{"compound": "tetragonal ScNb3Si4Se4", "space_group": "P4mm", "method": "r²SCAN+rVV10", "bulk modulus B0 [GPa]": 64}
{"compound": "monoclinic CsZr3CoP2S2", "space_group": "P21/m", "method": "r2SCAN meta-GGA", "shear modulus μ [GPa]": 46, "Young's modulus of elasticity [GPa]": 118}
{"compound": "Sb2SiO5", "space_group": "Cmc21", "method": "HSE06 hybrid DFT", "formation energy per atom [eV per atom]": -1.86}
{"compound": "ScMg3", "space_group": "Pm-3m", "system": "(111) surface", "method": "r2SCAN meta-GGA", "WF [eV]": 3.75}